Computed values

formula  symmetry  theory  calculated band gap [eV]
MgAl2SiP4  P-42m  r2SCAN+rVV10  1.35